Simulation summary

trigonal Cr1 Hf1 N3 Zr1 [P3m1]
functional: r2SCAN meta-GGA
density of states within about 0.4 eV of the Fermi energy: 0.265 states/eV per atom
maximum local spin moment: 2.118 Bohr magnetons

cubic Ag3 Ca1 [Pm-3m]
functional: r2SCAN meta-GGA
remark: doubtful
density of states within about 0.4 eV of the Fermi energy: 0.421 states/eV per atom

hexagonal Mn1 Ni1 P1 [P-62m], sulfur at the phosphorus position (next to 6 Mn and 3 Ni), 1/9 substitution
functional: r2SCAN+rVV10
density of states within about 0.4 eV of the Fermi energy: 0.562 states/eV per atom
spin polarization near EF: -18.94 %
total magnetic moment per cell: 26.7 Bohr magnetons
maximum local spin moment: 2.950 Bohr magnetons

trigonal C3 Ge2 Si4 Sn1 [P3m1], neutral carbon vacancy defect (site 2 of 3), 30 atoms per supercell
functional: revTPSS
density of states within about 0.4 eV of the Fermi energy: 0.200 states/eV per atom

BaPtP [P213], S substituting for P, 1 in 8
functional: GGA-PBE
density of states within about 0.4 eV of the Fermi energy: 0.416 states/eV per atom

hexagonal Al5 Co2 [P63/mmc], silicon at the aluminum position (next to 10 Al and 3 Co), 1/20 substitution
functional: GGA-PBEsol
remark: doubtful: the average over energy may be far from the value at the Fermi level itself, and can even change the other way
density of states within about 0.4 eV of the Fermi energy: 0.285 states/eV per atom

orthorhombic Ir3 Li1 [Imm2]
functional: PBE+SOC
density of states within about 0.4 eV of the Fermi energy: 0.708 states/eV per atom

Ce2LaO3 [P-3m1]
functional: r2SCAN+D3(BJ)-ATM
density of states within about 0.4 eV of the Fermi energy: 1.009 states/eV per atom

fully lithiated graphite (LiC6)
functional: PBE+D3(BJ)
density of states within about 0.4 eV of the Fermi energy: 0.152 states/eV per atom

triclinic Al3 Cu1 In2 O8 [P1], mercury at the indium position (site 2 of 2), 1/4 substitution
functional: r2SCAN meta-GGA
density of states within about 0.4 eV of the Fermi energy: 0.103 states/eV per atom
spin polarization near EF: -95.87 %
total magnetic moment per cell: 1.014 Bohr magnetons
maximum local spin moment: 0.396 Bohr magnetons

tetragonal Hf1 N2 Zr1 [P4/mmm], boron at the nitrogen position (next to 2 Hf and 4 Zr), 1/16 substitution
functional: WC
density of states within about 0.4 eV of the Fermi energy: 0.303 states/eV per atom

SrRuO3 [Cmcm]
functional: GGA-PBE
density of states within about 0.4 eV of the Fermi energy: 0.695 states/eV per atom

cubic Au1 Cd1 Li2 [Fm-3m], silver at the cadmium position, 1/8 substitution
functional: AM05
density of states within about 0.4 eV of the Fermi energy: 0.286 states/eV per atom

tetragonal Fe1 Li1 P1 [P4/nmm], platinum at the iron position, 1/8 substitution
functional: r2SCAN meta-GGA
density of states within about 0.4 eV of the Fermi energy: 0.360 states/eV per atom

Cu3Au-type CdPt3, indium at the cadmium position, 1/8 substitution
functional: GGA-PBEsol
density of states within about 0.4 eV of the Fermi energy: 0.803 states/eV per atom

tetragonal Ir2 Pd1 [I4/mmm]
functional: optB86b-vdW
density of states within about 0.4 eV of the Fermi energy: 1.247 states/eV per atom

orthorhombic Si1 Ta2 [Ibam], niobium at the tantalum position, -1% equibiaxial strain parallel to (100), Nb doping level 25%
functional: MS2
density of states within about 0.4 eV of the Fermi energy: 0.587 states/eV per atom

Nb6C2N [P312]
functional: GGA-PBEsol
density of states within about 0.4 eV of the Fermi energy: 0.403 states/eV per atom
Nb2N–Nb2C mixing energy (P-31m endmembers as reference): -12.34 meV per atom

tetragonal Ga1 In1 Se2 [P4/mmm], neutral selenium vacancy defect (next to 2 Ga and 4 In), 32 atoms per supercell
functional: GGA-PBEsol
density of states within about 0.4 eV of the Fermi energy: 0.330 states/eV per atom

orthorhombic Mo1 N2 Nb1 [Pmm2]
functional: PW91
density of states within about 0.4 eV of the Fermi energy: 0.391 states/eV per atom

cubic In1 K1 Sn1 [F-43m], neutral tin on the indium site, 24 atoms per supercell
functional: GGA-PBE
density of states within about 0.4 eV of the Fermi energy: 0.187 states/eV per atom

rhombohedral C1 Hf1 N1 Ti1 [R3m], lead at the hafnium position, 1/7 substitution
functional: GGA-PBEsol
density of states within about 0.4 eV of the Fermi energy: 0.317 states/eV per atom

hexagonal Fe4 Nb1 Ti1 [P63mc]
functional: rSCAN
remark: doubtful
density of states within about 0.4 eV of the Fermi energy: 0.909 states/eV per atom
spin polarization near EF: -6.54 %
maximum local spin moment: 2.052 Bohr magnetons

hexagonal Mo1 Nb1 S8 W2 [P-6m2], antimony at the sulfur position (site 4 of 4), with 12.5% antimony
functional: SCAN
remark: doubtful
density of states within about 0.4 eV of the Fermi energy: 0.108 states/eV per atom

TaWS2Se2 [P3m1], neutral Ta-on-W antisite, 24-atom cell
functional: GGA-PBE
density of states within about 0.4 eV of the Fermi energy: 0.468 states/eV per atom

monoclinic Ge1 Si7 Ti4 [C2]
functional: r2SCAN meta-GGA
density of states within about 0.4 eV of the Fermi energy: 0.346 states/eV per atom

monoclinic Ge1 Ni3 Pt1 Si3 [Pm]
functional: GGA-PBEsol
density of states within about 0.4 eV of the Fermi energy: 0.305 states/eV per atom

trigonal B8 Mo1 W3 [P3m1]
functional: WC
remark: doubtful: the average over energy may be far from the value at the Fermi level itself, and can even change the other way
density of states within about 0.4 eV of the Fermi energy: 0.273 states/eV per atom

orthorhombic Si4 Ta1 Ti1 [Amm2], neutral tantalum vacancy defect, 30 atoms per supercell
functional: GGA-PBE
density of states within about 0.4 eV of the Fermi energy: 0.302 states/eV per atom

monoclinic Ba3 Si8 Sr1 [C2/m]
functional: GGA-PBEsol
density of states within about 0.4 eV of the Fermi energy: 0.337 states/eV per atom

tetragonal Cu1 S4 Ti2 [I41/amd], zirconium at the titanium position, 1/8 substitution
functional: GGA-PBE
remark: doubtful
density of states within about 0.4 eV of the Fermi energy: 0.450 states/eV per atom

Mn3SeTe2 [P-3m1], neutral Te-on-Mn antisite (next to 6 Te), 24-atom cell
functional: GGA-PBEsol
density of states within about 0.4 eV of the Fermi energy: 0.761 states/eV per atom
spin polarization near EF: -35.82 %
total magnetic moment per cell: 44.5 Bohr magnetons
maximum local spin moment: 3.818 Bohr magnetons